## trigonal Br6KScSr (space group P-31c, #163)
r²SCAN+rVV10 results
electron mass m* in the basal (ab) plane: 19 m_0
me* along c: 36 m_0

## monoclinic Br4MgPb (space group P2/m, #10)
r²SCAN+rVV10 results
me* along c: 0.44 m_0
me* along b: 0.61 m_0
electron effective mass perpendicular to the bc plane: 6.1 m_0

## tetragonal Cl6Cs2CuHg (space group I4/mmm, #139)
r²SCAN+rVV10 results
electron mass m* in the basal (ab) plane: 3.2 m_0
me* along c: 4.7 m_0

## rhombohedral KO2Sc (space group R-3m, #166)
r2SCAN results
electron mass m* in the basal (ab) plane: 0.81 m_0
me* along c: 0.89 m_0

## LaCeH2I4 (space group P-6m2)
r²SCAN+rVV10 results
electron mass m* in the basal (ab) plane: 43 m_0

## orthorhombic FNb3O7 (space group Cmmm, #65)
r2SCAN results
effective mass of electrons along the crystallographic a axis: 0.26 m_0
me* along c: 0.68 m_0

## monoclinic (NH4)2C8O4F4 (space group C2/m, #12)
r²SCAN+rVV10 results
me* along c: 2.1 m_0
me* along b: 6.3 m_0
electron effective mass perpendicular to the bc plane: 33 m_0

## monoclinic Cl6CuIrRb (space group C2, #5)
r²SCAN+rVV10 results
electron effective mass along an axis tilted 9 degrees from [101]: 15 m_0
me* along b: 17 m_0
electron effective mass along an axis tilted 17 degrees from [10−1]: 50 m_0

## monoclinic BrPr3S8Si2 (space group C2/c, #15)
r2SCAN results
effective mass of electrons at an angle of 3° to the crystallographic c axis: 1.4 m_0
me* along b: 1.5 m_0
conduction-band effective mass 3° off the bc-plane normal: 1.9 m_0

## monoclinic As2Ba4ClI (space group P2/m, #10)
r²SCAN+rVV10 results
electron effective mass along an axis tilted 13 degrees from [101]: 0.45 m_0
me* along b: 0.46 m_0
electron effective mass along an axis tilted 14 degrees from [10−1]: 0.51 m_0

## La2ZnO4 (space group Pnma)
r2SCAN results
me* along b: 0.58 m_0
me* along c: 0.66 m_0
effective mass of electrons along the crystallographic a axis: 0.66 m_0

## orthorhombic Ca2FeGaO5 (space group Pnma, #62)
r²SCAN+U results
effective mass of electrons along the crystallographic a axis: 13 m_0
me* along c: 24 m_0

## C12H12ClNO2S3 (space group P-1)
r²SCAN+rVV10 results
electron effective mass along an axis tilted 13 degrees from [1−10]: 2.1 m_0
conduction-band effective mass 33° off the bc-plane normal: 4.4 m_0

## C13H10BrNO2 (space group P-1)
r²SCAN+rVV10 results
electron m* at 19° relative to the a–b plane normal: 2.8 m_0
electron mass 14° off the a-axis: 8.8 m_0
me* at 16° from the (010) plane normal: 15 m_0

## orthorhombic C3Mg2 (space group Pnnm, #58)
r2SCAN results
effective mass of electrons along the crystallographic a axis: 0.39 m_0
me* along b: 0.71 m_0
me* along c: 0.72 m_0

## scheelite ErO4V
r2SCAN results
electron mass m* in the basal (ab) plane: 2.2 m_0
me* along c: 9.3 m_0